Within DFT (PBEsol), AgCuNiSn (F-43m) is found to have an E_form of 0.1 eV per atom.